Formula & Symmetry & Theory & Frequency of the softest zone-centre optic mode with a machine-learning interatomic potential (negative when imaginary) [cm⁻¹] & MLIP highest zone-center phonon frequency without the non-analytical correction [cm⁻¹] & Lowest phonon frequency at cell-doubling wavevectors from a machine-learning potential (negative if imaginary) [cm⁻¹] & Most negative phonon frequency (MLIP, 0 if no imaginary modes) [cm⁻¹] & Maximum phonon frequency (machine-learning potential) [cm⁻¹] & Mean phonon frequency ⟨ω⟩ (MLIP) [cm⁻¹] \\
\hline
Y2Ni2O5 & Pmc21 & PET-OMat, harmonic, on a structure that the potential relaxed and DFT didn't & 26 & 596 & 12 & 0 & 629 & 296 \\